DFT results

crystal, case, functional, remark, "unrelaxed binding energy of F (cost of removal as a neutral atom, all atoms fixed) [eV]"
m-HfO2(-111) fluorinated to 18.3 F atoms/nm², "recoil ejection of F from the surface, kick 25° from the outward normal at a random open azimuth to the F atom, which has 1 F-Hf bond to the surface and is outermost, 1.31 nm² cell at 0 K", r²SCAN+rVV10 on r²SCAN geometries, not checked against measurements, 7.22